compound & space group & case & functional & remark & result \\
\hline
gaseous SnCl3(hfac) & - & name: trichloro(hexafluoroacetylacetonato)tin & G0W0@ωB97X-D3(BJ)//ωB97X-D3(BJ) & not checked against measurements & EB of occupied level 26 (numbered from the HOMO, degenerate levels grouped) 22.9 eV; EB of occupied level 27 (numbered from the HOMO, degenerate levels grouped) 24.6 eV; EB of occupied level 28 (numbered from the HOMO, degenerate levels grouped) 24.9 eV; EB of occupied level 29 (numbered from the HOMO, degenerate levels grouped) 25.3 eV; EB of occupied level 30 (numbered from the HOMO, degenerate levels grouped) 25.3 eV; EB of occupied level 31 (numbered from the HOMO, degenerate levels grouped) 25.8 eV \\
niobium(III) nitride & Fm-3m, #225 & stretched along [100] with all other stress components relaxed to a constant 2 GPa hydrostatic tension, stress and strain in excess of their hydrostatic values & DFT-PBEsol & in r2SCAN the structure is unstable, or nearly so, even before it's strained & true tensile stress at 1% strain 6.24 GPa; true tensile stress at 2.5% strain 13.7 GPa; true tensile stress at 5% strain 22.4 GPa; true tensile stress at 7.5% strain 27.2 GPa; true tensile stress at 10% strain 29.8 GPa; true tensile stress at 12.5% strain 30.4 GPa \\